According to LAK + Landauer transport, the Σ21 (4-21)[11-2] symmetric tilt grain boundary in rock-salt TaC (remark: the same calculation in r2SCAN missed its lab check on pure metals' clean boundaries) has a specific resistance of 1.82 fΩ m², a mean electron reflection probability of 66.3 % and a Landauer conductance per area of 0.3644 ×10¹⁵ S/m². At the r2SCAN + Landauer transport level, the Si-terminated fluorite CoSi2(111) / 3 atomic planes of Ta-terminated rock-salt TaN(111) / Si-terminated fluorite CoSi2(111) junction (listed from the bottom up, matched at 9:13:9 surface cells, strained by up to 0.4%, each crystal's close-packed rows turned from the last one's by 14° then 14°, the two leads aligned) (remark: this method missed its lab check on sharp joins of pure metals; an idealized interface) shows a specific resistance of 2.77 fΩ m², a mean electron reflection probability of 69.6 % and a Landauer conductance per area of 0.2511 ×10¹⁵ S/m². At the LDA + Landauer transport level, the (213̄3) TB in hcp-Ti (remark: the same calculation in r2SCAN missed its lab check; a lower structure may exist; may depend on the cell's size; its magnetic state is unsure) shows a specific resistance of 2.21 fΩ m², a mean electron reflection probability of 59.0 % and a Landauer conductance per area of 0.2669 ×10¹⁵ S/m². At the r2SCAN + Landauer transport level, the CsCl-type RuAl(110) / 4 atomic planes of Mo2N (fcc metal with ordered N in half of its octahedral holes)(001) / CsCl-type RuAl(110) junction (listed from the bottom up, matched at 7:5:7 surface cells, strained by up to 1.2%, each crystal's close-packed rows turned from the last one's by 9° then 9°) (remark: this method missed its lab check on sharp joins of pure metals; an idealized interface; it has moments that may be an artifact) shows a specific resistance of 3.74 fΩ m², a mean electron reflection probability of 83.6 % and a Landauer conductance per area of 0.2238 ×10¹⁵ S/m².